DFT results

CrNi₁₂Sn₃ (space group #123)
functional: PBEsol+DMFT
calculated band gap Eg: 0.00 eV

ordered IrNiGe₁.₅Si₀.₅ (space group #6), +3% biaxial strain in the (010) plane
functional: rSCAN
calculated band gap Eg: 0.00 eV